Calculated properties

cesium phosphide Cs3P7 (No. 8) | r2SCAN | density: 2.87 g/cm³ | signed distance to the hull of all other phases (positive above): 41 meV atom⁻¹ | E_coh per atom: 3.09 eV per atom
potassium aluminum oxide K3AlO3 (No. 12) | r2SCAN | density: 2.66 g/cm³ | signed distance to the hull of all other phases (positive above): -20 meV atom⁻¹ | E_coh per atom: 4.27 eV per atom
NiB36N36 (No. 12) | r2SCAN+rVV10 | density: 2.41 g/cm³
indium niobium molybdenum oxide InNbMoO7 (No. 11) | r2SCAN+rVV10 | density: 5.52 g/cm³ | signed distance to the hull of all other phases (positive above): 109 meV atom⁻¹ | E_coh per atom: 5.80 eV per atom
sodium lithium yttrium silicide NaLiY14Si16 (No. 25) | r2SCAN | density: 4.12 g/cm³ | signed distance to the hull of all other phases (positive above): 21 meV atom⁻¹ | E_coh per atom: 5.01 eV per atom | total density of states (TDOS) at E_F: 0.45 per eV per atom
GeTa2O6 (No. 15) | r2SCAN+rVV10 | density: 7.87 g/cm³ | signed distance to the hull of all other phases (positive above): 25 meV atom⁻¹ | E_coh per atom: 6.93 eV per atom
Cu2Zr2GeSi (No. 63) | r2SCAN | density: 7.11 g/cm³ | signed distance to the hull of all other phases (positive above): 5 meV atom⁻¹ | E_coh per atom: 5.29 eV per atom | total density of states (TDOS) at E_F: 0.29 per eV per atom
lutetium copper selenide LuCuSe2 (No. 12) | r2SCAN | density: 7.39 g/cm³ | signed distance to the hull of all other phases (positive above): 10 meV atom⁻¹ | E_coh per atom: 4.68 eV per atom [measured: LuCuSe2 (trigonal, P-3): density = 7.35 g/cm³ (X-ray)]